DD-PBE0 on HSE06 geometries run on wurtzite GaN in P63mc, K on Ga's site, charge 0, spin 1, about Cs symmetry, nucleus: Ga with 4 N at 1.92 to 1.96 Å, 1.96 Å from the atom with the most spin, mean of 2 alike (remark: the isotropic part lacks core polarization) finished: ⁶⁹Ga isotropic hyperfine coupling = -37.7 MHz, Ga-69 dipolar hyperfine constant A_dip (A∥ = A_iso + 2A_dip) = -1.25 MHz
HSE06 run on monoclinic Ga2O3, magnesium-on-gallium substitution next to a nitrogen-on-oxygen substitution (Mg_Ga–N_O), charge +3, spin 1/2, on the O site with 3 Ga at a mean 1.91 Å and the Ga site with 6 O at a mean 2.00 Å, about C1 symmetry, nucleus: Ga with 3 O at 1.78 to 1.81 Å and 1 N at 2.17 Å, 2.17 Å from the atom with the most spin (remark: the isotropic part lacks core polarization) finished: ⁶⁹Ga isotropic hyperfine coupling = -29.3 MHz, Ga-69 dipolar hyperfine constant A_dip (A∥ = A_iso + 2A_dip) = 3.50 MHz